Formula & Case & Method & Remark & Result \\
\hline
Pd_4/RuAl(110) (clean surface) & most stable isomer not lying flat on the surface & DFT-PBEsol & - & minimum Pd–Pd distance within the cluster 2.59 Å; d$_{min}$ to surface Al 2.40 Å; Bader charge transfer from the cluster to the support (positive when the cluster loses electrons) -1.80 e; m$_s$ of the cluster (Hirshfeld, net) 0.0 μB; adhesion energy from a single-point free-cluster reference at the supported geometry (positive if bound) 8.79 eV \\
Pd_3/ZrN(100) (clean surface) & lowest-energy flat-lying configuration & r2SCAN+rVV10 & the flat form isn't level & minimum Pd–Pd distance within the cluster 2.62 Å; d$_{min}$ to surface N 2.05 Å; Bader charge transfer from the cluster to the support (positive when the cluster loses electrons) -1.31 e; m$_s$ of the cluster (Hirshfeld, net) 0.0 μB; adhesion energy from a single-point free-cluster reference at the supported geometry (positive if bound) 7.47 eV \\